DFT results

When a Cl atom (bonded to Hf; accepting an H bond from O; Cl-Hf 2.50 Å) of intact adsorbed HfCl4 on amorphous Al2O3 surface at a coverage of 7.2 OH per nm² (coverage 0.90 × 10¹⁴ cm⁻²) is calculated with r²SCAN on r²SCAN+rVV10 geometries (remark: one small patch, and a learned potential made the glass; the surface is metastable, as it has a lower form; a bond of the surface opens), the Bader charge of Cl (ground state) is -0.70 e, the Bader charge of Cl (with the core hole, counting its charge) is 0.03 e and the adsorbate's gain of Bader electrons with the core hole (which overstates the charge transfer) is 0.16.